Simulation summary

A surface F atom (bonded to Ga, and to Hf of the adsorbate; 0.3 Å below the adsorbate-free surface's top heavy atom; one of 3 alike) beside reacted HfCl4 (split into Cl3Hf (on F and Ga) and Cl (on Ga)) on fluorinated β-Ga$_2$O$_3$(010) with 2.9 terminal and 8.7 bridging F per nm² (coverage 0.73 per nm²) was studied in r²SCAN+rVV10 (remark: the surface is metastable, as it has a lower form; other products may be lower), where its bond distance R(F–Ga) equals 1.86 Å and its bond length between surface F and adsorbate Hf equals 2.15 Å.